DFT results

hexagonal CeSF (cerium fluorosulfide) (P6<sub>3</sub>/mmc) by r2SCAN meta-GGA -> formation energy -3.25 eV/atom